Computed values

## W2MoS3Se3 in Cm, two-dimensional crystal, 2 monolayers
DFT-LDA results
remark: doubtful
E_vac − E_CBM: 4.4 eV